Calculations on a Ga atom (bonded to 5 O; 2.34 Å from the defect) at interstitial H (charge -1; as a hydroxyl; nearest metals Ga at 2.3 Å, Ga at 2.3 Å, Ga at 2.7 Å, In at 2.8 Å and In at 2.9 Å) in amorphous phase of In-Ga-Zn-O with 2:3:1 cation stoichiometry with LAK on r2SCAN geometries (remark: such values missed their lab check; a learned potential made the glass; metals trap two of the electrons, and in HSE06 such forms are almost never as stable as charge +1) yield a ⁷¹Ga quadrupole coupling C_Q (eQV_zz/h) of -17.0 MHz.

Calculations on Ag_In in c-In2O3 (In sublattice position coordinated by 6 O atoms, mean separation 2.19 Å, total spin magnetization 0 μB (charge state 0), 1 μB (charge state -1)) with DD-r2SCAN + one-dimensional multiphonon theory with HSE06 coupling (remark: depends on where the coupling is taken; such values missed their lab check badly, and real capture can be far faster) yield a direct multiphonon electron capture cross-section at 300 K, charge state 0 of 4.9e-19 cm².

With r2SCAN+rVV10, we obtain for the reaction B-O + H2 → B-H + H-O of one molecule with one B-O bond in boron-doped amorphous silica (4 B per 15 Si, Si30B8O72 supercell) (one typical site, d(B–O) = 1.36 Å, ∠B–O–Si = 125°, attacked B coordination 3 O, leaving O coordination 1 B + 1 Si) (remark: this method missed its lab check on reaction energies; the glass is a bond-switching model; the attacked bond doesn't fully break) a ΔE_rxn (vs. free molecule + empty glass, negative = favourable) of 0.90 eV.

Calculations on a Si dangling bond back-bonded to three O atoms near the Si(001)/SiO2 interface, model 3 (3.6 Å into the amorphous SiO2 from interface 2, total charge 0, reaction: Si• + H2O → Si-OH + H) with LC-ωPBE (remark: one path at one site in one model; the bonds that change differ from those named; not checked against measurements) yield a transition-state energy, E_TS, with the bare neutral dangling bond and H2O in the gas phase as the energy zero of 0.49 eV.

Calculations on the Cl_O defect in a-In-Ga-Zn-O with a cation ratio of In:Ga:Zn = 3:2:1 (first shell of the O site before the defect is introduced: Ga at 1.97 Å, In at 2.12, 2.19 and 2.22 Å) with DFT (r2SCAN) (remark: a learned potential made the glass; not checked against measurements; one site in one model) yield a Fermi level, counted upwards from the conduction band minimum, at which the ion takes two electrons and parts into a neutral O vacancy and a distant ion (charge +1) of 0.45 eV.

Calculations on one NO molecule in porous organosilicate glass (SiCOH) with a CH3:Si ratio of 2:3 (Si27C18O45H54 model) (at rest in the lowest-energy site of one cell, centered 2.82 Å from the nearest atom of the pristine glass, shortest contact N–H 2.67 Å) with r2SCAN+rVV10 (remark: the glass is a bond-switching model; the search can miss sites where the gas takes an electron or reacts) yield an ω_harm of the guest (highest mode, fixed host) of 1980 cm^-1, a rigid-host harmonic frequency ω of guest mode 2 (in descending order of frequency) of 90 cm^-1, a 3rd highest harmonic normal-mode frequency of the gas species with the glass network fixed of 70 cm^-1, a 4th highest guest harmonic frequency in the frozen-host approximation of 60 cm^-1, a 5th highest guest harmonic frequency in the frozen-host approximation of 40 cm^-1 and a 6th highest guest harmonic frequency in the frozen-host approximation of 30 cm^-1.

With DFT (r2SCAN), we obtain for the 22 O atoms (those within 4 Å of the defect) at an O vacancy holding two H (charge 0; as two H on metals; the missing O was bonded to 3 Ga; nearest metals Ga at 1.7 Å, Ga at 1.9 Å, Ga at 2.1 Å, Zn at 2.9 Å and Ga at 3.0 Å) in amorphous gallium-zinc oxide (5:1 Ga:Zn) (remark: not checked against measurements; a learned potential made the glass) an average initial-state O 1s core-level binding energy shift relative to the same atoms in the defect-free structure of -0.07 eV.

With r2SCAN+rVV10, we obtain for polar orthorhombic (Pca21) ZrO2 ((011) orientation, +3% biaxial strain, uniform P reversal, +P → tetragonal → -P) (remark: not checked against measurements; the tetragonal structure is distorted) a polarization switching barrier of 36.8 meV per formula unit, a half the switched polarization along c of 43.4 μC/cm² and a spontaneous polarization along the film normal of 29.8 μC/cm².

With ωB97M-V//r2SCAN+rVV10, we obtain for the reaction H(g) + CH3* → CH4(g) (abstraction by a radical) at a surface Si atom at a step's edge on 4H-SiC(000-1) with bilayer-height steps and H termination away from the reaction site (co-adsorbed H on an adjacent Si, slab supercell with 2.62 nm² surface area per side) (remark: r2SCAN+rVV10 missed its lab check on barriers) an activation barrier relative to the adsorbed state of 1.04 eV, an energy of the transition state above the separated reactants of 1.07 eV, a barrier for the back reaction of the adsorbed products of 2.11 eV and an overall energy barrier including desorption (largest rise from any state to a later one) of 1.07 eV.

Calculations on a cluster of 2 Mo atoms on the bare monoclinic WO3(001) surface (lowest-energy structure found, unreacted with the surface) with r2SCAN+rVV10 (remark: this method missed its lab check; may include a change of the surface itself) yield an E/atom above the bulk metal of 1.83 eV and a per-atom atomisation energy of the adsorbed cluster into gas-phase atoms, leaving the clean slab of 4.16 eV.

Calculations on TaBr5 adsorbed on Si-terminated TaSi2(10-12) precovered with 7.9 Cl per nm² (1.53 nm² cell) with r2SCAN+rVV10//rev-vdW-DF2 (remark: the same calculation in rev-vdW-DF2 missed its lab check on clean surfaces; the surface itself rearranges; the layer rearranges into a lower form than its reference; may include a further rebuilding of the surface) yield an E_ads (negative if bound) of -0.52 eV.

Calculations on Cu_Ga at a c-type screw threading dislocation in hexagonal GaN (P63mc, no. 186) (Burgers vector b = [0001], ξ ∥ [0001], most stable core structure found, defect spacing of 10.4 Å along the dislocation line) with HSE06 on r2SCAN geometries (remark: the same calculation in r2SCAN missed its lab check in Si) yield a defect–dislocation interaction energy at E_F = E_g/2 above the VBM, attraction counted as positive, charge +1 at the core and -1 in bulk of 3.35 eV, an E_b to the dislocation (q = +1, E_b > 0 attractive) of 5.27 eV, an E_b to the dislocation (q = 0, E_b > 0 attractive) of 3.76 eV and an E_b to the dislocation (q = -2, E_b > 0 attractive) of 2.18 eV.

With HSE06 ΔSCF on r2SCAN+rVV10 geometries, we obtain for an N atom (in C8H25HfN4; bonded to 2 C and Hf, and to Ge of the surface) of reacted Hf(NMe2)4 (turned into C8H26HfN4O (with H2O from the slab, on Ge and O)) on Ge(100)-2×1 surface saturated with H–Ge–Ge–OH dimers, all oriented the same way within a row (at a coverage of 0.78/nm²) (remark: not checked against measurements; other products may be lower) a N 1s XPS chemical shift vs. N bonded to 2 C and one Hf in gaseous tetrakis(dimethylamido)hafnium of 0.36 eV.

Calculations on an O atom (bonded to 2 In and 1 Ga; 3.34 Å from the defect) at an O vacancy (charge +2; the missing O was bonded to 3 Ga; nearest metals Ga at 2.1 Å, Ga at 2.4 Å, Ga at 2.5 Å, In at 3.2 Å and Ga at 3.3 Å) in amorphous indium-gallium oxide (1:2 In:Ga) with DFT (r2SCAN) (remark: such values missed their lab check; a learned potential made the glass) yield a ¹⁷O QCC (C_Q) of 5.13 MHz and a quadrupole asymmetry parameter η of 0.44.

With DFT (r2SCAN), we obtain for a Ga atom (bonded to 4 O; 2.94 Å from the defect) at an O vacancy holding one H (charge -1; as H on metal; the missing O was bonded to 1 Ga and 2 Zn; nearest metals Zn at 1.5 Å, Zn at 2.1 Å, Ga at 2.7 Å, Ga at 2.9 Å and Ga at 3.4 Å) in amorphous gallium-zinc oxide (1:1 Ga:Zn) (remark: not checked against measurements; a learned potential made the glass; metals trap two of the electrons; without the cell's charged background, about 0.2 eV higher per unit of positive charge; with the core hole its sign may differ) a Ga 1s XPS binding energy shift (initial-state approximation) referenced to the mean of all Ga sites in the defect-free film of 0.20 eV and an initial-state chemical shift of the Ga 1s XPS binding energy from the same atom's defect-free value of -0.24 eV.

With HISS, we obtain for interstitial H in non-crystalline In-Sn oxide of metal ratio In:Sn = 9:1 (averaged across sites, E_F at the CBM, relative to half the H2 energy) (remark: a learned potential made the glass; not checked against measurements; some of its traps are shallow in r2SCAN, and may ionise in a larger cell) a formation energy in charge state -1 of 1.01 eV.

Calculations on a ferroelectric Pca2_1 ZrO2(001) film sandwiched between Ir(110) electrodes under short-circuit conditions (8 cation planes thick, fcc Ir strained to fit the film, abrupt single-domain model, polarization counted from cubic fluorite, polarized from bottom to top, with one O moved from the film's outermost layer into the electrode at the top interface, one per 80 Å², neutral cell) with RPBE on r2SCAN+rVV10 geometries (remark: the same calculation in r2SCAN+rVV10 missed its lab check; an electrode reconstructed; the defect may be spread over several sites; includes a change in the film far from the defect; includes a slide or shear of the stack) yield an energy with that O displaced into the electrode, relative to leaving it in place of 3.64 eV.

Calculations on the third transition state in the aqueous cleavage of the Ge-O bond of GeF3-OSi(OH)3 (a cluster model of a silicate of Ge) by OH⁻ (3 further explicit waters, etchant at 1 mol/L, associative path; at this point: Ge-O forms) with B3LYP-D4/C-PCM yield a Ge–O(leaving group) distance of 1.798 Å, an absolute value of the imaginary frequency of 79 cm^-1, a length of the forming Ge–O bond of 2.703 Å and a ∠(forming bond, bond to LG) of 76 °.

With hybrid DFT (HSE06), we obtain for the Vac_C–Ge_C complex in diamond (C) (charge +1, spin 1/2, about C2h symmetry, nucleus: C with 4 C at 1.54 to 1.56 Å, 2.46 Å from the atom with the most spin, mean of 2 alike) a principal ¹³C hyperfine coupling constant of smallest magnitude of 7.24 MHz, a principal ¹³C hyperfine coupling constant of intermediate magnitude of 7.48 MHz, a largest-magnitude principal value of the ¹³C hyperfine tensor of 14.5 MHz and a core spin-polarisation contribution to the ¹³C Fermi contact term of -2.37 MHz.

With r2SCAN+rVV10, we obtain for the reaction Nb-O + CH3OH → Nb-OCH3 + H-O of one molecule with one Nb-O bond in Nb2O5 in the amorphous state (once the molecule has reacted with one 2.05 Å bond between the attacked Nb (bonded to 6 O) and the leaving O (bonded to 2 Nb, bond angle 135°), selected for its low transition state) (remark: a learned potential made the glass; the attacked bond doesn't fully break) a d(Nb–O) between the attacked and leaving atoms of 2.25 Å, a Nb–O_mol distance at the attacked Nb of 1.95 Å, an internuclear distance r from the transferred H to the O of the attacking molecule of 2.23 Å and an O(leaving)–H(transferred) distance of 0.97 Å.

With rev-vdW-DF2, we obtain for S at a subsurface interstitial site of FM Co(0001) (2.1 × 10¹⁴ S atoms/cm², most stable position in the 2.15–4.3 Å depth range) (remark: metastable, as a structure with a displaced host atom lies lower) a maximum host-atom displacement Δr_max of 0.68 Å and a host strain energy E_strain of 3.04 eV.

With r2SCAN+rVV10, we obtain for clean Si0.5Ge0.5(100)-p(2×2) with buckled dimers and adsorbed SF6 (adsorbed without dissociation, 0.82/nm²) (remark: one random arrangement of the alloy; at best metastable, as a reacted form is lower in r2SCAN+rVV10) a distortion energy of the surface on adsorption of 0.00 eV, an adsorbate deformation energy of 0.00 eV, an adsorbate-slab interaction energy, excluding deformation energies of -0.27 eV and a nonlocal dispersion component of E_ads of -0.20 eV.

With DD-PBE0 on HSE06 geometries, we obtain for the Sn_Si–S_Si complex in Si (charge +1, spin 1/2, about C3v symmetry, nucleus: Si with 4 Si at 2.35 to 2.36 Å, 8.12 Å from the atom with the most spin, mean of 3 alike) (remark: probably depends on the cell's size) a local spin population from Voronoi analysis of 0.004 electrons.

With PBEsol ΔSCF on r2SCAN+rVV10 geometries, we obtain for a C atom (in a molecule with no bond to the surface; bonded to 3 C and Hf; one of 2 alike) of intact adsorbed Hf(MeCp)2Me(OMe) on α-cristobalite SiO2(101) with 4.9 single silanols per nm² (coverage 0.61 per nm²) (remark: not checked against measurements) a core-level C 1s binding-energy shift (relative to C bonded to 3 C and Hf in gaseous Hf(MeCp)2Me(OMe)) of 0.10 eV.